Calculated properties

* unmodified nickel (111), ordered monolayer of the phosphonic acid C18H39O3P (R-PO(OH)2 → RPO3H* + ½ H2, R = octadecyl), 3.85 × 10¹⁴ molecules/cm², 1 per cell: rev-vdW-DF2 (remark: not checked against measurements; uncertain by about 0.2 μB) spin moment change Δm_s of the FM slab on coating 0.2 μB per molecule